## tetragonal rutile SnO<sub>2</sub>, carbon-on-oxygen substitution, charge -1, spin 1/2, about C2v symmetry, nucleus: Sn with 5 O at 2.06 to 2.12 Å and 1 C at 2.08 Å, 2.08 Å from the atom with the most spin, mean of 3 alike
DD-PBE0 on HSE06 geometries results
remark: the isotropic part lacks core polarization
a<sub>iso</sub>(¹¹⁹Sn): 660 MHz
A<sub>dip</sub>(¹¹⁹Sn) (A∥ = A<sub>iso</sub> + 2A_dip): -13.0 MHz